Simulation summary

We ran r2SCAN on the (010) surface of RuNiSi2 in Pmn21 (5.5 Å film) and found that its work function is 4.83 eV. When the (001) surface of LiZn in Fd-3m (4.5 Å slab) is calculated with rSCAN (remark: doubtful: it includes the strain energy of another functional's geometry), the surface energy is 0.80 J/m². When NiAgCu4 in Cm is calculated with PBE, the volume is 12.8 Å³ per atom. We ran r2SCAN on the point defect As_Se^{0} in Tl3AsSe3 in R3m (supercell of 28 atoms) and found that its net spin moment of the cell is 0.999 μB and its largest spin moment on one atom is 0.271 μB. We ran SevenNet-l3i5 (machine-learned potential) on Al4Ga8C3 in C2 and found that its volume is 19.4 Å³ per atom. We ran PBE on Ta2O5 in Cmmm and found that its energy of formation is -2.84 eV per atom. As measured, Ta2O5 (phase not stated) has a formation enthalpy of -2100 kJ/mol (298 K). We ran LDA on the (10-10) surface of WN in P6_3mc (10.1 Å slab) and found that its work function is 5.24 eV. Experiment gives WN (phase not stated) a work function of 5 eV (capacitor top electrode material). We ran PBEsol on the (11-20) surface of ordered In0.5Ga0.5Sb in P3m1 (6.7 Å slab) and found that its electron affinity is 4.45 eV.